Calculated properties

formula  space group  theory  remark  total magnetic moment per atom [Bohr magnetons per atom]
ScBiO4  No. 83  HSE06  -  0.00
Si2O3S2  No. 15  r2SCAN  -  0.00
Ni3AsTe2  No. 194  r2SCAN  -  0.00
Ra4ThO6  R-3c  r2SCAN  -  0.00
K4GaNbN4  Pban  PBEsol  -  0.00
ordered BSe0.5S0.5  No. 160  r²SCAN+rVV10  -  0.00
PdCu2Sn2  I4/mmm  r²SCAN+rVV10  -  0.00
NbVO10As2  No. 85  r²SCAN+D4  -  0.00
CdGeN2  No. 122  HSE06  -  0.00
BiRuO7Se  No. 147  r²SCAN+rVV10  -  0.00
ScBiS3  No. 70  r²SCAN+rVV10  -  0.00
Al4Ga2O9  No. 158  HSE06  -  0.00
La2TbAu2As4  C2/m  r2SCAN  4f moments left out  0.00
Hf2Ge2H  No. 38  r2SCAN  -  0.00
inverse spinel Ga2NiO4  No. 74  r²SCAN+U+rVV10  -  0.00
Ru4Ga3As3  C222  r²SCAN+rVV10  -  0.00